Computed values

tetragonal Al3Cu2PdRhZn (P4/nmm, tetragonal) by r2SCAN → bulk elastic modulus 160 GPa